compound & space group & system & functional & remark & result \\
\hline
monoclinic ZrO2 & P21/c & vanadium (V, which isn't a vacancy) on Zr's site, net spin 1 μB at charge 0 and 2 μB at charge -1 & HSE06 hybrid DFT & the carrier changes its orbital on the way; from an extrapolated curve; such barriers missed their lab check, and real ones can be far lower & classical barrier for electron capture at charge state 0 (configuration-coordinate diagram) 0.45 eV \\
ferroelectric orthorhombic hafnium(IV) oxide & - & pair made of a titanium-on-hafnium substitution and a zirconium-on-hafnium substitution, charge -1, spin 1/2, about C1 symmetry, nucleus: Hf with 7 O at 2.05 to 2.26 Å, 3.54 Å from the atom with the most spin & DD-PBE0 on HSE06 geometries & hardly checked against measurements for such a metal; the electron may be partly the host's own; the isotropic part lacks core polarization & isotropic hyperfine coupling constant of ¹⁷⁷Hf 4.87 MHz; axial part (A∥ − A$_{iso}$)/2 of the ¹⁷⁷Hf hyperfine tensor 0.20 MHz \\
bare TiN (100) substrate & - & B atom (in BCl2; bonded to 2 Cl, and to N and Ti of the surface) of the adsorbed product of the step BCl3 → BCl2* + Cl*, adsorbed at an areal density of 0.86/nm² & r2SCAN+rVV10 & the product may have lower forms & length of the shortest boron–chlorine bond 1.89 angstrom; longest B-Cl bond distance 1.90 angstrom; r(B_ads–N_surf) 1.47 angstrom; r(B_ads–Ti_surf) 2.28 angstrom; vertical offset Δz from the highest non-H atom of the pre-adsorption surface 1.4 angstrom \\
titanium diboride & P6/mmm & AlB$_{2}$ prototype, [0001] tensile loading, all other stresses zero & r2SCAN meta-GGA & - & bond distance r_Ti–B (bond with the largest elongation, ε$_{tensile}$ = 12.5%) 2.503 angstrom; bond distance r_Ti–B (bond with the largest elongation, ε$_{tensile}$ = 15%) 2.530 angstrom; bond distance r_Ti–B (bond with the largest elongation, ε$_{tensile}$ = 17.5%) 2.558 angstrom; bond distance r_Ti–B (bond with the largest elongation, ε$_{tensile}$ = 20%) 2.587 angstrom; bond distance r_Ti–B (bond with the largest elongation, ε$_{tensile}$ = 22.5%) 2.615 angstrom; bond distance r_Ti–B (bond with the largest elongation, ε$_{tensile}$ = 25%) 2.645 angstrom \\
gallium monoarsenide & - & pair made of a gallium-on-arsenic antisite and a silicon-on-arsenic substitution, charge -1, atom: As with 4 Ga at 2.42 to 2.46 Å, 4.0 Å from the defect & r2SCAN meta-GGA & - & ground-state q$_{Bader}$(As) -0.67 e; change in As Bader charge relative to the perfect crystal 0.00 e \\
uncovered (110) surface of SnO$_{2}$ with the rutile structure & - & ordered monolayer of the phosphonic acid C11H26NO3P (R-PO(OH)2 → RPO3H* + H*, R = 11-aminoundecyl, H* on a surface anion), molecules packed at 4.66 per nm², 2 to a cell & rev-vdW-DF2 & sensitive to the slab's thickness; not every molecule is bonded to the surface; a proton has passed between the heads, so the equation gives their average form & count of tail torsion angles in the gauche state 0 per cell; average number of bonds to the surface 1 per molecule; average length of the bonds between the molecule's oxygen and surface tin 2.08 angstrom \\
amorphous indium-zinc oxide (1:1 In:Zn) & - & Zn atom (bonded to 4 O; 2.29 Å from the defect) at an O vacancy (charge 0; the missing O was bonded to 2 In and 2 Zn; nearest metals Zn at 1.7 Å, In at 1.8 Å, In at 2.1 Å, Zn at 2.3 Å and Zn at 3.0 Å) & r2SCAN meta-GGA & such values missed their lab check; a learned potential made the glass; the sign means little, as η is near 1 & ⁶⁷Zn quadrupolar coupling constant C_Q 20.2 MHz; asymmetry parameter of the nuclear quadrupole interaction 0.93 \\
antipolar orthorhombic Pbca ZrO$_{2}$ with a cerium cation fraction of 6.25% & - & in-plane cell vectors of the polar phase's (111) plane scaled by +1% biaxial strain, own orientation of lowest energy, one special quasi-random Zr$_{30}$Ce$_{2}$O$_{64}$ cell & HSE06 on r2SCAN+rVV10 geometries & not checked against measurements & highest occupied level relative to that of the polar Pca2_1 film, aligned at the anions -0.09 eV; conduction-band offset relative to the polar Pca21 film (anion-aligned) -0.02 eV \\
a-In–Ga–Zn–O with cation ratio In:Ga:Zn = 1:3:6 & - & In atom (bonded to 5 O; 3.23 Å from the defect) at interstitial H (charge -1; as H on metal; nearest metals Zn at 1.6 Å, Zn at 1.8 Å, Ga at 2.5 Å, Zn at 3.1 Å and In at 3.2 Å) & r2SCAN meta-GGA & such values missed their lab check, which had only other elements; a learned potential made the glass; usually not the lowest form at this charge & ¹¹⁵In quadrupolar coupling constant C_Q 214 MHz; asymmetry parameter of the nuclear quadrupole interaction 0.36 \\
elemental silicon & - & pair made of substitutional bismuth and substitutional carbon, charge 0, spin 1/2, about C3v symmetry, nucleus: Bi with 1 C at 2.60 Å and 3 Si at 2.65 Å, part of the defect, 2.6 Å from the atom with the most spin & HSE06 hybrid DFT & the isotropic part lacks core polarization & bismuth-209 hyperfine principal value, smallest by magnitude 7212 MHz; second-largest-magnitude principal hyperfine constant of ²⁰⁹Bi 7212 MHz; largest-magnitude principal value of the ²⁰⁹Bi hyperfine tensor 7292 MHz \\
dipalladium silicide & P$\bar{6}$2m & osmium-on-silicon substitution, energetically preferred site among the inequivalent ones & RPBE on r2SCAN geometries & not checked against measurements & heat of solution of osmium (references: bulk Os and bulk Si) 3.93 eV \\
a regular Si-Si bond with added H near the interface of SiO2 on Si0.75Ge0.25(001) strained to Si & - & 1.5 Å into the Si0.75Ge0.25 from interface 1 & r2SCAN meta-GGA & one site in one model; one charge is only metastable; the passivant doesn't stay bonded at the defect; the defect moves or rebonds away from this site; the same calculation in HSE06 missed its lab check & thermodynamic charge transition level ε(+1/0) referenced to the Si$_{0.75}$Ge$_{0.25}$ valence band maximum -0.21 eV \\
rhodium aluminide & Pm$\bar{3}$m & vacancy-mediated indium diffusion, substituting for Rh, as a complex with a vacant Rh site & PBEsol on r2SCAN geometries & not checked against measurements; may not be converged with the cell's size & binding energy of the solute–vacancy pair (positive values mean binding) 0.28 eV \\
SiO$_{2}$ on the {0001} faces of 4H-SiC & - & C atom (bonded to 4 Si at 1.77 to 1.87 Å; 2.8 Å from the defect's centre; 1.6 Å into the 4H-SiC from the interface at the Si face (0001) of 4H-SiC) at interstitial H (charge +1; 1.1 Å into the amorphous SiO2 from the interface at the Si face (0001) of 4H-SiC) in a stack & PBEsol ΔSCF on HSE06 geometries & atoms' shifts narrowly missed their lab check; one small model of the interface & C 1s CLS vs. the same atom with the defect absent 1.48 eV; C 1s binding-energy shift excluding final-state screening, vs. the same atom with no defect 1.60 eV; final-state relaxation contribution to the C 1s BE shift vs. the same atom with no defect -0.12 eV \\
OH on Se's site in free-standing monolayer SnSe (puckered) & - & - & rev-vdW-DF2 & a carrier spreads over the cell; not checked against measurements & formation energy when neutral (from O2 gas, H2 gas and solid Se) -0.97 eV \\
WSi2 & I4/mmm & Nb on Si's site, rich limits set by the pure elements or spontaneous vacancies, ignoring other compounds & optB86b-vdW on r2SCAN geometries & not checked against measurements; may not be converged with the cell's size & solution energy of Nb under W-rich conditions, relative to bulk Nb 2.14 eV; solution energy of Nb under Si-rich conditions, relative to bulk Nb 2.60 eV \\
amorphous indium-gallium oxide (1:2 In:Ga) & - & Ga atom (neighbours O at 1.85, 1.90, 2.04, 2.30 and 2.32 Å; H at 1.62 Å; nearest metal In at 2.96 Å; 1.62 Å from the defect) at interstitial H (charge -1; as H on metal; nearest metals Ga at 1.6 Å, In at 2.1 Å, Ga at 2.8 Å, Ga at 2.8 Å and Ga at 2.8 Å) & r2SCAN meta-GGA & not checked against measurements; a learned potential made the glass; usually not the lowest form at this charge; without the cell's charged background, about 0.2 eV higher per unit of positive charge; with the core hole its sign may differ & ΔE$_{B}$(Ga 1s, initial state) with respect to the pristine-film Ga average 0.03 eV; defect-induced initial-state shift in the Ga 1s binding energy of the same atom -0.28 eV \\
θ-aluminum(III) oxide & C2/m & aluminum monovacancy, Al site, CN = 4 (O), d$_{avg}$ = 1.77 Å, M = 2 μB (q = -1), 1 μB (q = -2), metastable at q = -2 & r2SCAN meta-GGA & such values missed their lab check & emission linewidth at 0 K for electron capture by the -1 charge state 0.62 eV; free-to-bound emission linewidth at 0 K (hole capture in charge state -2) 0.57 eV \\
a shorted capacitor of wurtzite AlN (0001) between Al(111) electrodes & - & 8 cation planes thick, fcc Al strained to fit the film, abrupt single-domain model, polarized from bottom to top, with one N vacancy in the outermost layer at the top interface, one per 58 Å², neutral cell, planes counted from the interface that the polarization points away from & r2SCAN+rVV10 & not checked against measurements; an electrode reconstructed & out-of-plane component of the cation–anion relative polar displacement for cation layer 1 0.58 angstrom; out-of-plane component of the cation–anion relative polar displacement for cation layer 2 0.59 angstrom; out-of-plane component of the cation–anion relative polar displacement for cation layer 3 0.59 angstrom; out-of-plane component of the cation–anion relative polar displacement for cation layer 4 0.59 angstrom; out-of-plane component of the cation–anion relative polar displacement for cation layer 5 0.59 angstrom; out-of-plane component of the cation–anion relative polar displacement for cation layer 6 0.59 angstrom \\
zinc monoxide & - & sulfur-on-oxygen substitution, charge +1, spin 1/2, about C1 symmetry, nucleus: Zn with 3 O at 1.93 to 1.94 Å and 1 S at 2.28 Å, 2.28 Å from the atom with the most spin, the higher in isotropic coupling's size of 2 such & DD-PBE0 on HSE06 geometries & this charge is never the stable one; not fully relaxed; probably depends on the cell's size; sensitive to the k-mesh; the isotropic part lacks core polarization & a$_{iso}$(⁶⁷Zn) -25.5 MHz; ⁶⁷Zn anisotropic hyperfine constant b (A∥ = a + 2b) 4.56 MHz \\
divanadium nitride & P$\bar{3}$1m & palladium-on-nitrogen substitution, lowest-energy inequivalent site, rich limits bounded by the elemental phases or spontaneous vacancy formation, competing compounds not considered & r2SCAN meta-GGA & not checked against measurements & solution energy of Pd under V-rich conditions, relative to bulk Pd 3.69 eV; solution energy of Pd under N-rich conditions, relative to bulk Pd 6.98 eV \\
a-In–Ga–Zn–O with cation ratio In:Ga:Zn = 3:2:1 & - & O atom (bonded to 1 In and 2 Ga; 3.83 Å from the defect) (the lower in coupling of 2 such) at an O vacancy holding one H (charge +1; as H on metal; the missing O was bonded to 1 In, 1 Ga and 1 Zn; nearest metals Ga at 1.8 Å, In at 2.1 Å, Zn at 2.3 Å, Ga at 3.1 Å and In at 3.7 Å) & LAK on r2SCAN geometries & such values missed their lab check; a learned potential made the glass & C_Q (e²qQ/h) of ¹⁷O 4.62 MHz \\
amorphous indium-zinc oxide (2:1 In:Zn) & - & O atom (bonded to 2 In and 1 Zn; to 2 In and 2 Zn without the defect; 3.01 Å from the defect) at an O vacancy (charge 0; the missing O was bonded to 3 In; nearest metals In at 1.3 Å, In at 1.7 Å, In at 3.4 Å, Zn at 3.5 Å and In at 3.5 Å) & r2SCAN meta-GGA & not checked against measurements; a learned potential made the glass; the structure isn't a minimum in HSE06; it may ionize in a larger cell; includes a lasting rearrangement of the glass; with the core hole its sign may differ & ΔE$_{B}$(O 1s, initial state) with respect to the pristine-film O average -0.41 eV; defect-induced initial-state shift in the O 1s binding energy of the same atom -0.28 eV \\
α-cristobalite SiO2(101) with 4.9 NH2 per nm² & - & etch step (*O)3SiF + HCl(g) → (*O)2SiClF + *OH (HCl breaking the Si-O back bond), 1.63 nm² cell & RPBE//r2SCAN+rVV10 & not checked against measurements; the surface is metastable, as it has a lower form & reaction energy ΔE$_{r}$ (product relative to isolated reactants) 1.10 eV; relative energy of the product at the best site found (separated reactants as zero) 0.53 eV \\
4H-SiC(000$\bar{1}$) slab with one H atom bonded to each top-layer C atom & - & surface Si atom (bonded to 3 C, and to O of the adsorbate; 0.5 Å below the adsorbate-free surface's top heavy atom) beside adsorbed atomic O, adsorbed at an areal density of 1.02/nm² & r2SCAN+rVV10 & at best metastable, as a reacted form is lower; a bond of the surface opens & length of the shortest silicon–carbon bond 1.84 angstrom; longest Si-C bond distance 1.92 angstrom; Si–O(ads) bond length 1.65 angstrom \\
As dangling bond (backed by two Ga and one As) with O in place of the As near the interface of Al2O3 on As-terminated GaAs(001) & - & in GaAs, 1.2 Å from the lower As-terminated GaAs(001)/Al$_{2}$O$_{3}$ interface (no. 2) & r2SCAN meta-GGA & one site in one model; one charge is only metastable; a nearby site is lower; a lower state of another sort isn't counted; includes a wider rearrangement of the stack; the same calculation in HSE06 missed its lab check & thermodynamic charge transition level ε(0/-1) referenced to the GaAs valence band maximum -0.10 eV \\
hafnium zirconate & Pc & pair made of a tungsten-on-hafnium substitution and an oxygen monovacancy, polar orthorhombic phase, Hf and Zr in alternate (001) planes, charge +3, spin 1/2, on the O site with 2 Hf and 2 Zr at a mean 2.19 Å, about C1 symmetry, nucleus: O with 1 W at 1.96 Å, 1 Hf at 2.07 Å and 1 Zr at 2.23 Å, 1.96 Å from the atom with the most spin & DD-PBE0 on HSE06 geometries & - & a$_{iso}$(¹⁷O) 1.95 MHz; ¹⁷O dipolar hyperfine coupling T (A∥ = a$_{iso}$ + 2T) -5.28 MHz; nuclear quadrupole coupling constant of ¹⁷O -1.97 MHz; Voronoi spin population of the atom 0.038 electrons \\
O_1 on monolayer MoSe$_{2}$ & - & - & HSE06+D3(BJ)//r2SCAN+rVV10 & not checked against measurements & E$_{ad}$, free-atom reference (negative for exothermic adsorption) -2.280 eV \\
free-standing ($\bar{1}$11) slab of monoclinic (P21/c) ZrO$_{2}$ with 6 cation layers & - & clean film with 2 Nd on the Zr sublattice and 1 O vacancy per cell (A = 44 Å²), Nd in the center layers & r2SCAN+rVV10 & not checked against measurements & mean change on doping in the bond vectors of cation layer 1, counted from the surface, mean of both faces 0.10 angstrom; mean change on doping in the bond vectors of cation layer 2, counted from the surface, mean of both faces 0.14 angstrom; mean change on doping in the bond vectors of cation layer 3, counted from the surface, mean of both faces 0.46 angstrom \\
adsorbed TaBr$_{5}$ reacting with adsorbed Si to give adsorbed TaBr$_{4}$ plus adsorbed SiBr on the Si-terminated (10$\bar{1}$2) surface of TaSi$_{2}$ precovered with 11.8 Si per nm² & - & periodic surface cell of 1.53 square nanometres & rev-vdW-DF2 & - & breaking Ta-Br bond distance at the TS 3.21 angstrom; TS Br···Si distance (bond formation) 2.43 angstrom; rigid-slab imaginary frequency at the first-order saddle point, given as a positive number 15 cm^-1; q$_{ads}$(TS), net Bader charge -0.03 e; zero-point energy correction to the forward activation energy -0.02 eV \\
bare Pt(111) & - & C atom (in C2H5; bonded to 3 H and C; one of 2 alike) of the adsorbed product of the step ZnEt* → Zn* + Et* (earlier: ZnEt2 dissociates at its bond to Et), coverage 0.94 per nm² & RPBE ΔSCF on r2SCAN+rVV10 geometries & not checked against measurements; the program warned about the relaxation's electronic state; the product may have lower forms & C 1s core-level shift vs. C bonded to 3 H and C in gaseous DEZ (adsorbate-free surface work function added) -1.06 eV \\
an As dangling bond (backed by three Ga) near the interface of HfO2 on GaAs(110) & - & 1.3 Å into the GaAs from interface 1, the upper (110) face of GaAs against HfO2, total charge +1, reaction: As-H + H in a bond of the channel → bare As + H2 & r2SCAN + transition-state theory with a kT/h prefactor & one path at one site in one model; the bonds that change differ from those named; not checked against measurements & decadic logarithm of the forward rate constant in 1/s, corrected for zero-point energy, at 125 °C -6.8; decadic logarithm of the forward rate constant in 1/s, corrected for zero-point energy, at 400 °C 1.5 \\